First-principles data

crystal & space group & case & functional & result \\
\hline
Zn₃Cd₃S₂Se₂Te₂ & Pc & (2,2) superlattice & DFT (PBE) & Zn–neighbour distance averaged over the 4 closest atoms 2.527 Å; Cd–neighbour distance averaged over the 4 closest atoms 2.696 Å \\
Zn4S2SeTe & Pm & - & DFT (PBE) & Zn–neighbour distance averaged over the 4 closest atoms 2.474 Å \\